Relaxed structures from a DFT study of interstitial H at the perfect basal screw dislocation in GaN (P63mc)

They can include metastable forms and reference structures, such as a clean host or a free molecule. Learned potentials proposed many of the starting structures, and made any amorphous part.

The defect in the dipole's cell (Ga288HN288, charge -3), relaxed in r2SCAN:
577
Lattice="16.6421 -15.5336 1.5917 16.5744 15.5336 -1.592 0 0 12.7345" pbc="T T T"
N 23.271 7.442 -0.71
Ga 10.371 8.062 -0.596
N 12.215 7.439 -0.461
Ga 21.436 8.092 -0.538
N 21.437 10.045 -0.504
Ga 12.22 10.655 -0.452
N 21.439 4.871 -0.45
Ga 12.219 5.491 -0.417
Ga 17.74 5.507 -0.354
N 17.738 7.458 -0.422
Ga 15.899 8.09 -0.4
N 15.904 10.04 -0.386
Ga 17.741 10.681 -0.394
N 15.904 4.865 -0.329
N 17.741 12.631 -0.31
Ga 15.904 13.266 -0.269
N 12.203 2.26 -0.2
N 17.728 2.277 -0.194
Ga 15.895 2.914 -0.179
Ga 17.775 0.329 0.042
N 15.937 -0.315 0.097
N 21.475 -0.327 0.118
Ga 12.233 0.315 0.158
N 3.86 2.277 0.218
Ga 29.759 2.915 0.227
Ga 15.934 -2.265 0.273
Ga 23.263 0.355 0.325
N 12.243 -2.921 0.371
Ga 21.478 -2.278 0.403
N 10.426 -0.327 0.361
N 26.049 2.234 0.398
Ga 10.41 -2.269 0.518
N 10.405 -5.502 0.64
Ga 7.609 2.9 0.569
N 7.611 4.852 0.628
Ga 26.057 5.488 0.621
Ga 23.308 -4.885 0.714
N 23.288 -2.946 0.747
Ga 6.702 -4.848 0.923
N 24.226 4.848 0.938
Ga 24.204 8.088 0.858
N 27.029 -5.528 1
N 6.69 -2.895 0.954
Ga 24.238 2.894 0.971
Ga 9.443 5.481 0.978
N 9.433 7.431 0.979
Ga 27.044 -2.298 1.149
Ga 20.503 5.509 1.14
N 20.5 7.461 1.065
Ga 13.135 8.082 1.14
N 13.143 10.029 1.146
Ga 20.506 10.682 1.104
Ga 4.856 -2.269 1.173
N 9.394 2.246 1.242
N 13.144 4.858 1.197
N 18.662 4.874 1.242
Ga 14.977 5.502 1.249
N 14.976 7.452 1.191
Ga 18.662 8.095 1.162
N 18.666 10.046 1.187
Ga 14.977 10.675 1.209
N 28.879 -2.934 1.256
Ga 6.644 0.353 1.314
N 20.469 2.274 1.3
N 14.982 12.623 1.307
Ga 18.663 13.271 1.289
N 27.115 -0.36 1.399
N 4.837 -0.32 1.397
N 14.962 2.27 1.423
Ga 13.129 2.91 1.381
Ga 18.646 2.921 1.376
N 32.555 -0.318 1.501
Ga 1.161 0.332 1.504
Ga 28.899 0.315 1.501
Ga 20.508 0.336 1.647
N 15.02 -13.259 1.749
N 18.68 -0.314 1.668
Ga 14.988 0.321 1.664
Ga 18.681 -12.61 1.764
N 13.167 -0.325 1.76
N 28.836 2.265 1.812
Ga 4.796 2.929 1.849
N 18.695 -10.659 1.919
Ga 15.018 -10.028 1.928
N 15.005 -2.911 1.878
Ga 13.168 -2.272 1.934
Ga 18.691 -2.264 1.879
Ga 9.441 0.317 1.946
N 13.186 -10.67 1.995
Ga 20.534 -10.021 2.009
N 15.011 -8.079 1.991
Ga 18.695 -7.437 2.009
N 18.696 -5.488 1.989
Ga 15.009 -4.858 1.979
N 20.524 -2.901 1.994
N 6.588 2.242 2.034
Ga 27 2.904 1.979
N 20.532 -8.074 2.105
Ga 13.169 -7.448 2.056
N 13.172 -5.499 2.063
Ga 20.538 -4.851 2.071
N 24.322 -0.323 2.114
N 9.467 -8.09 2.225
Ga 9.473 -4.856 2.244
N 9.463 -2.908 2.152
N 27.001 4.855 2.178
Ga 6.664 5.49 2.212
Ga 24.238 -7.459 2.334
N 24.248 -5.51 2.325
Ga 24.253 -2.255 2.324
N 7.636 -5.492 2.492
Ga 7.64 -2.255 2.534
Ga 23.27 5.501 2.529
N 23.267 7.455 2.467
Ga 26.083 -4.871 2.568
N 10.387 4.849 2.608
Ga 10.364 8.08 2.584
Ga 21.431 8.097 2.641
N 26.075 -2.926 2.688
N 7.687 -0.315 2.749
N 23.193 2.25 2.655
N 21.424 4.885 2.732
N 12.207 7.448 2.723
N 21.436 10.048 2.678
Ga 12.207 10.669 2.73
N 3.923 -2.901 2.766
Ga 10.373 2.903 2.831
Ga 12.216 5.497 2.768
Ga 17.731 5.512 2.825
N 17.735 7.462 2.759
Ga 15.896 8.093 2.783
N 15.902 10.043 2.797
Ga 17.739 10.683 2.788
Ga 29.785 -2.274 2.875
Ga 26.046 0.31 2.937
Ga 21.395 2.93 2.857
N 15.896 4.869 2.852
N 17.737 12.633 2.872
Ga 15.899 13.269 2.913
Ga 3.907 0.343 3.041
N 12.203 2.261 2.984
N 17.703 2.279 2.981
Ga 15.877 2.919 3
N 2.084 -0.314 3.069
N 29.809 -0.328 3.075
Ga 31.624 0.325 3.112
Ga 17.712 0.33 3.213
N 17.764 -13.255 3.338
N 15.893 -0.321 3.271
N 21.423 -0.316 3.294
Ga 12.234 0.315 3.34
Ga 15.934 -12.615 3.354
N 3.862 2.278 3.402
Ga 29.75 2.913 3.412
N 15.94 -10.665 3.509
Ga 17.775 -10.023 3.518
N 17.757 -2.909 3.474
Ga 15.922 -2.268 3.455
N 10.427 -0.326 3.544
Ga 23.224 0.373 3.458
N 21.462 -10.653 3.604
Ga 12.256 -10.033 3.608
N 17.771 -8.074 3.595
Ga 15.931 -7.442 3.583
N 15.931 -5.493 3.575
Ga 17.77 -4.855 3.57
N 12.245 -2.919 3.554
Ga 21.455 -2.266 3.593
N 25.999 2.258 3.553
N 12.243 -8.082 3.656
Ga 21.467 -7.44 3.711
N 21.471 -5.493 3.681
Ga 12.244 -4.865 3.66
Ga 10.411 -2.268 3.701
Ga 10.401 -7.447 3.801
N 10.406 -5.497 3.823
Ga 7.61 2.902 3.753
N 7.612 4.853 3.811
Ga 26.054 5.503 3.799
N 23.301 -8.09 3.903
Ga 23.306 -4.839 3.886
N 23.285 -2.889 3.894
Ga 24.202 8.091 4.041
Ga 6.702 -4.846 4.106
N 6.691 -2.894 4.138
Ga 24.196 2.948 4.118
N 24.22 4.893 4.102
N 27.012 -5.503 4.174
Ga 9.44 5.489 4.159
N 9.426 7.442 4.157
N 20.494 7.475 4.245
Ga 27.012 -2.262 4.321
Ga 20.485 5.528 4.318
Ga 13.133 8.088 4.321
Ga 18.656 8.102 4.345
N 13.139 10.037 4.323
Ga 20.505 10.684 4.287
N 28.85 -2.918 4.434
Ga 4.857 -2.268 4.357
N 9.395 2.246 4.426
N 13.143 4.859 4.38
N 18.647 4.884 4.421
Ga 14.976 5.505 4.434
N 14.974 7.456 4.375
N 18.663 10.05 4.37
Ga 14.974 10.679 4.391
N 27.025 -0.32 4.518
Ga 6.647 0.354 4.498
N 20.424 2.287 4.469
N 14.974 12.628 4.486
Ga 18.662 13.271 4.47
N 4.84 -0.319 4.582
N 14.961 2.272 4.612
Ga 13.128 2.911 4.567
Ga 18.613 2.933 4.553
N 32.547 -0.317 4.682
Ga 1.155 0.332 4.686
Ga 28.837 0.319 4.664
N 18.587 -0.323 4.821
Ga 20.393 0.341 4.777
N 15.011 -13.259 4.933
N 13.163 -0.324 4.947
Ga 14.982 0.322 4.855
Ga 18.684 -12.608 4.951
N 28.805 2.269 4.988
Ga 4.798 2.929 5.033
N 18.698 -10.657 5.106
Ga 15.016 -10.029 5.114
N 15.003 -2.911 5.066
Ga 13.166 -2.272 5.12
Ga 18.679 -2.267 5.059
Ga 9.444 0.317 5.131
Ga 26.966 2.905 5.146
N 13.183 -10.671 5.18
Ga 20.536 -10.015 5.195
N 15.009 -8.079 5.176
Ga 13.168 -7.447 5.242
Ga 18.694 -7.439 5.195
N 13.17 -5.499 5.248
N 18.692 -5.493 5.174
Ga 15.007 -4.858 5.165
N 20.51 -2.923 5.168
N 24.263 -0.288 5.212
N 6.59 2.242 5.217
N 20.535 -8.066 5.291
Ga 20.535 -4.858 5.253
N 9.464 -2.906 5.336
N 9.468 -8.079 5.406
Ga 9.473 -4.855 5.428
N 26.989 4.855 5.355
Ga 6.664 5.492 5.392
Ga 24.233 -7.433 5.517
N 24.236 -5.475 5.507
Ga 24.229 -2.215 5.507
N 23.262 7.463 5.65
N 7.635 -5.489 5.675
Ga 7.641 -2.255 5.719
N 23.158 2.368 5.73
Ga 23.259 5.509 5.71
Ga 26.075 -4.846 5.751
N 10.387 4.85 5.788
Ga 10.366 8.078 5.76
Ga 21.427 8.101 5.825
N 3.922 -2.899 5.948
N 26.059 -2.897 5.868
N 7.689 -0.315 5.933
N 21.403 4.917 5.909
N 12.209 7.446 5.905
N 17.735 7.466 5.945
N 21.434 10.052 5.861
Ga 12.208 10.674 5.91
Ga 29.774 -2.268 6.05
Ga 10.374 2.904 6.014
Ga 21.358 2.971 6.007
N 15.897 4.869 6.036
Ga 12.217 5.497 5.951
Ga 17.731 5.516 6.013
Ga 15.896 8.095 5.966
N 15.901 10.044 5.977
Ga 17.738 10.685 5.972
Ga 25.986 0.335 6.101
N 17.736 12.635 6.053
Ga 15.898 13.27 6.091
N 2.083 -0.313 6.248
N 29.781 -0.32 6.233
Ga 3.907 0.342 6.223
N 12.204 2.262 6.171
N 17.708 2.28 6.177
Ga 15.88 2.918 6.19
N 21.231 -0.35 6.346
Ga 31.605 0.325 6.285
Ga 17.713 0.329 6.411
Ga 23.018 0.47 6.448
N 17.76 -13.255 6.521
Ga 15.928 -12.616 6.538
N 15.893 -0.319 6.465
Ga 12.236 0.316 6.529
Ga 15.922 -2.267 6.642
N 3.861 2.278 6.585
Ga 29.732 2.911 6.589
N 15.938 -10.666 6.694
Ga 17.773 -10.022 6.703
N 12.246 -2.918 6.741
N 17.759 -2.905 6.664
N 10.429 -0.326 6.731
N 25.971 2.262 6.73
N 21.463 -10.654 6.786
Ga 12.247 -10.036 6.791
N 12.24 -8.083 6.84
N 17.769 -8.074 6.781
Ga 15.93 -7.441 6.768
N 15.931 -5.492 6.761
Ga 12.244 -4.864 6.845
Ga 17.77 -4.852 6.755
Ga 21.44 -2.246 6.759
Ga 21.471 -7.427 6.897
N 21.48 -5.473 6.869
Ga 10.412 -2.268 6.887
Ga 7.61 2.901 6.935
Ga 10.399 -7.445 6.986
N 10.405 -5.495 7.008
N 7.611 4.853 6.992
Ga 26.044 5.498 6.981
N 23.301 -8.088 7.08
Ga 23.315 -4.793 7.082
N 23.306 -2.816 7.123
Ga 24.199 8.083 7.229
N 27.018 -5.509 7.341
Ga 6.701 -4.847 7.292
N 6.69 -2.894 7.322
Ga 24.164 2.938 7.264
N 24.211 4.893 7.277
Ga 9.441 5.485 7.341
N 9.432 7.437 7.338
N 20.495 7.481 7.434
Ga 4.857 -2.269 7.541
Ga 27.007 -2.261 7.508
Ga 20.488 5.536 7.511
Ga 13.136 8.084 7.503
Ga 18.658 8.103 7.531
N 13.143 10.032 7.501
Ga 20.505 10.682 7.473
N 28.854 -2.912 7.614
N 9.394 2.246 7.608
N 13.147 4.857 7.563
N 18.653 4.883 7.607
Ga 14.98 5.503 7.62
N 14.977 7.454 7.558
N 18.662 10.052 7.553
Ga 14.977 10.678 7.574
N 27.001 -0.313 7.685
Ga 6.646 0.353 7.681
N 20.459 2.292 7.659
Ga 18.637 2.929 7.743
N 14.982 12.626 7.668
Ga 18.661 13.27 7.653
N 4.839 -0.319 7.764
Ga 28.829 0.319 7.832
N 14.968 2.272 7.803
Ga 13.133 2.909 7.753
N 32.542 -0.315 7.851
Ga 1.153 0.332 7.864
N 18.615 -0.317 8.025
Ga 20.431 0.331 7.956
N 14.997 -13.259 8.112
Ga 18.682 -12.608 8.133
N 13.171 -0.323 8.137
Ga 14.994 0.322 8.051
Ga 18.687 -2.262 8.247
N 28.795 2.267 8.169
Ga 4.797 2.928 8.216
N 18.697 -10.658 8.288
Ga 15.01 -10.03 8.296
N 15.006 -2.908 8.255
Ga 13.168 -2.271 8.306
Ga 9.443 0.317 8.315
Ga 26.949 2.897 8.331
N 13.175 -10.673 8.361
Ga 20.535 -10.017 8.374
N 15.007 -8.079 8.36
Ga 13.165 -7.449 8.426
Ga 18.695 -7.434 8.377
N 13.171 -5.5 8.432
N 18.696 -5.486 8.358
Ga 15.008 -4.857 8.35
Ga 20.539 -4.843 8.44
N 20.524 -2.899 8.363
N 6.589 2.242 8.4
N 20.533 -8.07 8.467
N 9.463 -2.909 8.521
N 26.981 4.849 8.537
N 9.466 -8.081 8.589
Ga 9.471 -4.858 8.614
Ga 6.664 5.488 8.574
Ga 24.236 -7.445 8.692
N 24.249 -5.491 8.681
Ga 24.315 -2.266 8.83
Ga 23.12 0.488 8.783
N 23.27 7.441 8.842
N 7.633 -5.493 8.861
Ga 26.101 -4.887 8.937
Ga 7.64 -2.256 8.903
Ga 23.279 5.472 8.911
Ga 10.374 8.058 8.948
N 23.226 2.433 8.978
N 10.389 4.848 8.971
Ga 21.436 8.09 9.014
N 21.436 10.045 9.047
N 26.137 -2.967 9.069
N 3.922 -2.9 9.133
N 7.689 -0.316 9.117
N 21.413 4.912 9.095
Ga 12.221 5.49 9.134
N 12.218 7.438 9.088
N 17.738 7.461 9.13
Ga 12.222 10.659 9.096
Ga 29.782 -2.27 9.231
Ga 10.374 2.902 9.197
Ga 21.397 2.964 9.207
N 15.904 4.867 9.222
Ga 17.74 5.51 9.201
Ga 15.899 8.092 9.151
N 15.902 10.041 9.162
Ga 17.74 10.684 9.157
N 17.738 12.633 9.238
Ga 15.9 13.268 9.276
N 24.537 -0.498 9.381
N 2.08 -0.314 9.429
N 29.795 -0.32 9.402
Ga 3.905 0.341 9.405
Ga 26.18 0.314 9.417
N 12.205 2.261 9.354
N 17.728 2.281 9.367
Ga 15.895 2.915 9.377
Ga 31.616 0.325 9.459
N 21.431 -0.298 9.552
Ga 17.757 0.332 9.618
N 17.757 -13.256 9.701
Ga 15.925 -12.615 9.715
N 15.925 -0.314 9.659
Ga 12.237 0.316 9.714
Ga 15.931 -2.264 9.829
N 3.859 2.277 9.767
Ga 29.737 2.912 9.765
N 15.937 -10.666 9.874
Ga 17.773 -10.022 9.884
N 15.935 -5.491 9.944
Ga 17.774 -4.846 9.94
N 12.245 -2.92 9.925
N 17.767 -2.897 9.854
Ga 21.501 -2.231 9.937
N 10.429 -0.327 9.915
N 21.461 -10.655 9.968
Ga 12.239 -10.039 9.973
N 12.238 -8.086 10.024
N 17.771 -8.072 9.963
Ga 15.931 -7.44 9.95
N 21.463 -5.502 10.049
Ga 12.242 -4.866 10.029
N 26.044 2.251 9.96
Ga 21.462 -7.447 10.078
Ga 10.411 -2.269 10.071
Ga 7.609 2.899 10.118
Ga 10.396 -7.453 10.171
N 10.404 -5.5 10.193
N 7.611 4.851 10.177
Ga 26.045 5.476 10.175
N 23.302 -8.092 10.262
Ga 23.305 -4.88 10.266
N 23.29 -2.954 10.331
Ga 24.203 8.08 10.411
N 27.035 -5.537 10.535
Ga 6.701 -4.849 10.476
N 6.689 -2.896 10.506
Ga 24.217 2.84 10.524
N 24.224 4.835 10.497
Ga 9.444 5.478 10.528
N 9.438 7.427 10.528
N 20.5 7.467 10.622
Ga 4.856 -2.27 10.724
Ga 27.052 -2.285 10.705
N 13.148 4.855 10.748
Ga 20.504 5.517 10.702
N 14.98 7.45 10.743
Ga 13.138 8.078 10.689
Ga 18.663 8.097 10.715
N 13.147 10.025 10.693
N 18.664 10.047 10.737
Ga 20.507 10.68 10.656
N 28.889 -2.932 10.805
N 9.393 2.245 10.791
N 20.497 2.29 10.849
N 18.666 4.875 10.795
Ga 14.982 5.5 10.802
Ga 14.981 10.673 10.76
Ga 18.662 13.27 10.838
N 4.836 -0.32 10.947
Ga 6.644 0.353 10.865
Ga 13.135 2.908 10.935
Ga 18.665 2.919 10.932
N 14.992 12.621 10.857
H 24.437 -0.324 10.99
N 27.16 -0.346 10.959
N 32.544 -0.315 11.035
Ga 1.155 0.331 11.047
Ga 28.926 0.32 11.05
N 14.969 2.271 10.982
N 18.727 -0.3 11.216
Ga 14.998 0.323 11.231
Ga 20.593 0.346 11.151
N 15.002 -13.259 11.292
Ga 18.68 -12.61 11.314
N 13.175 -0.324 11.318
N 15.007 -2.909 11.436
Ga 18.71 -2.25 11.427
N 28.842 2.269 11.365
Ga 4.795 2.926 11.399
N 13.176 -10.672 11.541
N 18.695 -10.66 11.47
Ga 15.011 -10.03 11.477
N 15.009 -8.079 11.542
N 18.701 -5.484 11.541
Ga 15.009 -4.857 11.532
N 20.541 -2.888 11.536
Ga 13.169 -2.272 11.488
Ga 9.44 0.317 11.497
Ga 27.001 2.9 11.532
Ga 20.533 -10.023 11.559
Ga 13.166 -7.449 11.607
Ga 18.697 -7.433 11.56
N 13.172 -5.5 11.615
Ga 20.544 -4.841 11.616
N 6.588 2.242 11.583
N 20.531 -8.077 11.655
N 9.462 -2.91 11.703
N 27 4.85 11.732
N 9.467 -8.096 11.776
Ga 9.471 -4.859 11.797
Ga 6.662 5.484 11.761
Ga 24.241 -7.467 11.882
N 24.257 -5.52 11.876
Ga 24.297 -2.388 11.944
N 7.635 -5.496 12.044
N 24.538 -0.494 12.032
Ga 26.11 -4.913 12.12
Ga 7.64 -2.256 12.086
Ga 23.285 5.482 12.086
N 26.134 -2.987 12.248
N 23.234 2.204 12.235
N 10.388 4.846 12.158
N 3.922 -2.902 12.317
N 7.687 -0.316 12.3
Ga 29.796 -2.277 12.425
Ga 10.373 2.901 12.381
Ga 21.433 2.912 12.41
N 2.08 -0.314 12.615
N 29.834 -0.33 12.627
Ga 3.905 0.341 12.59
Ga 26.198 0.285 12.581
Ga 31.641 0.325 12.661
N 17.759 -13.257 12.885
Ga 15.927 -12.616 12.898
N 17.772 -2.898 13.026
N 15.937 -10.666 13.056
Ga 17.773 -10.023 13.067
N 17.771 -8.073 13.145
Ga 15.932 -7.44 13.132
N 15.936 -5.491 13.126
Ga 17.775 -4.847 13.12
N 21.461 -10.657 13.153
Ga 12.253 -10.036 13.159
N 12.242 -8.085 13.208
N 21.464 -5.497 13.232
Ga 12.243 -4.867 13.211
Ga 21.462 -7.446 13.261
Ga 10.399 -7.454 13.352
N 23.299 -8.097 13.451
